When RbSnCl3 [P21/m] is calculated with hybrid DFT (HSE06), the volume is 35.3 Å³/atom.
When Sc4CNSeS [P2/m] is calculated with PET-OMAD-S (machine-learned potential), the volume is 14.8 Å³/atom.
We ran rVV10 on TiZrSeTe3 [P1] and found that its volume is 28.4 Å³/atom.
When orthorhombic CoCrP2 [Pmc2_1] is calculated with DFT (r2SCAN), the volume is 11.9 Å³/atom.